## PbSb2O6-type CaSb2O6 [P-31m]
r²SCAN results
shear modulus: 57 GPa
Young's modulus: 147 GPa

## AuTi2N(001) surface [Cmcm]
r²SCAN results
work function: 3.98 eV

## Be13C5N2 [P4/mmm]
HSE06 results
calculated least direct gap: 2.39 eV

## Al2BiLaO6 [Imm2]
HSE06 results
volume: 10.9 Å³/atom

## ordered Ba4Ga2Hf0.5Ti0.5TeO12 [C2/m]
HSE06 results
calculated band gap: 2.77 eV

## ZnNa2SiSe3S [Pc]
r²SCAN+rVV10 results
bulk modulus: 25 GPa

## Ta3Ru5 [Pbam]
r²SCAN results
density: 14.29 g/cm³
energy above competing phases: -47 meV/atom
cohesive energy: 7.32 eV/atom
states at Fermi level: 0.34 per eV per atom

## ordered MgTe0.25Se0.5S0.25 [Pmm2]
DD-r²SCANH with spin-orbit coupling results
calculated band gap: 3.18 eV